Simulation summary

a bilayer of boron phosphide on MoSSe (S-Mo-Se from the bottom) in AbA Ac stacking, sites lettered from the bottom, anions in capitals, strained to a common lattice / rev-vdW-DF2 (remark: not checked against measurements; sensitive to the choice of valence shells) / energy vs. the AbA Ba stacking 28.36 meV per unit cell / distance from the top atomic plane of the lower layer to the bottom atomic plane of the upper layer 3.763 Å